DFT results

Within r2SCAN on rescaled PBEsol geometries, an unsupported nanowire of diameter 1.91 nm with its axis along [110], made of cobalt aluminide [Pm$\bar{3}$m, No. 221] (102-atom Al$_{51}$Co$_{51}$ repeat unit, axial transport at 300 K) (remark: not checked against measurements; the k-mesh may miscount a channel) is found to have a ballistic conductance at E − E$_{F}$ = -0.2 eV of 13.8 G₀, a ballistic conductance at E − E$_{F}$ = -0.1 eV of 12.7 G₀, a ballistic conductance at E − E$_{F}$ = +0.1 eV of 10.9 G₀ and a ballistic conductance at E − E$_{F}$ = +0.2 eV of 11.3 G₀. Within PBEsol on rescaled r2SCAN geometries, an unsupported nanowire of diameter 0.65 nm with its axis along [111], made of tantalum mononitride [Fm$\bar{3}$m, No. 225] (24-atom Ta$_{12}$N$_{12}$ repeat unit, axial transport at 300 K) (remark: not checked against measurements; partly reconstructed from the ideal cut; functionals differ widely on its moments; gapped, so only thermal carriers conduct and the value is very unsure) is found to have a ballistic conductance of 0.0411 G₀, a ballistic electrical conductance divided by cross-section area of 0.0096 ×10¹⁵ S/m², a ballistic G/A as a fraction of the bulk value of 0.0056 and a conductivity relative to bulk at the same constant relaxation time of 0.0005.